DFT results

When Fe3CoNi [Cmcm, #63] is calculated with DFT (LDA) (remark: doubtful: it includes the strain energy of another functional's geometry), the formation energy per atom is 0.08 eV per atom.
We ran DFT-HSE06 on Zn2SiO4 [I-42m, #121] and found that its computed minimum direct energy gap is 5.152 eV and its direction-averaged hole mass mh (harmonic mean) is 1.700 m_0. Experiment gives Zn2SiO4 (willemite, R-3) a band gap of 5.4 eV.
When HgZnSSe [R3m, #160] is calculated with PET-MAD-S 1.6 (machine-learned potential) (remark: without LO-TO splitting), the highest-frequency Γ mode without LO–TO splitting is 289 cm-1.
When SrScAlTeSe3 [Aem2, #39] is calculated with mTASK, the average electron effective mass is 5.66 m_0.
When HfIrSi2 [Pmn21, #31] is calculated with r2SCAN+rVV10, the density of states N(E) averaged over approximately EF ± 0.2 eV is 0.370 states/eV per atom.
We ran DFT-r2SCAN on Y2InSi [Amm2] and found that its formation energy per atom is -0.74 eV per atom.
We ran DFT-HSE06 on LaYO3 [C2/m, #12] and found that its cell volume per atom is 15.0 A^3/atom.
When SrHfO3 [R-3, #148] (biaxial ε∥ = +1%, (0001) plane) is calculated with DFT-r2SCAN (remark: without LO-TO splitting), the highest-frequency Γ mode without LO–TO splitting is 653 cm-1.